At the r2SCAN+U shifted to the HSE06 gap level, Fr2RbCrF6 (Fm-3m) shows a direct absorption onset at α = 10 μm⁻¹ of 8.55 eV, an α_direct at λ = 589 nm of 0.00 per μm and an ideal solar conversion efficiency of a 0.5 micron thick PV cell without phonon-assisted absorption of 0.0 %.